Calculated properties

RbHgBiBrCl5 [#1] was studied in DFT-PBEsol, where its G_Hill equals 4.06 GPa, its Hill-averaged Young's modulus equals 10.87 GPa, its maximum zone-centre vibrational frequency of the computational cell equals 239.4 cm^-1, its energy of mixing ΔE_mix (reference states: RbHgBiBr6 and RbHgBiCl6, both in space group P312) equals -1.171 meV per atom, its Hill-averaged Poisson ratio equals 0.340 and its aggregate compressional wave velocity V_P equals 2.031 km s⁻¹.